Simulation summary

r²SCAN run on niobium disilicide in P6222, #180, P trapped at a vacancy of Nb (remark: not checked against measurements) finished: log₁₀ c_v for 50% P trapping at 100 °C (c_v in vacancies per host atom) = -32.7, log₁₀ c_v for 50% P trapping at 400 °C (c_v in vacancies per host atom) = -18.8, log₁₀ c_v for 50% P trapping at 800 °C (c_v in vacancies per host atom) = -12.4
PBEsol on rescaled r2SCAN geometries run on tantalum heminitride in P-31m, #162, P trapped at a vacancy of N, lowest in energy of the symmetry-distinct N sites (remark: not checked against measurements; the lowest interstitial has a host atom off its site, which may take a high barrier to reach; in the undisturbed crystal it would dissolve less, bind to vacancies more strongly and perhaps move faster) finished: log₁₀ c_v for 50% P trapping at 100 °C (c_v in vacancies per host atom) = -29.9, log₁₀ c_v for 50% P trapping at 400 °C (c_v in vacancies per host atom) = -16.5, log₁₀ c_v for 50% P trapping at 800 °C (c_v in vacancies per host atom) = -10.3